First-principles data

LAK on r2SCAN geometries gives an In atom (neighbours O at 2.02, 2.11, 2.16, 2.20 and 2.26 Å; nearest metal Zn at 3.03 Å; 5.02 Å from the defect) at an O vacancy (charge +1; the missing O was bonded to 2 In and 2 Zn; nearest metals Zn at 1.9 Å, In at 2.2 Å, In at 2.3 Å, Zn at 2.5 Å and Zn at 3.2 Å) in amorphous InGaZnO₄ generated with a cooling rate of 270 K/ps (remark: a learned potential made the glass; this form is never the stable one in HSE06) a s-like net spin within the atom's PAW radius of 0.004 electrons, a p-electron spin moment of the atom within its PAW sphere of 0.002 electrons and a d spin density integrated over the atom's PAW sphere of 0.000 electrons.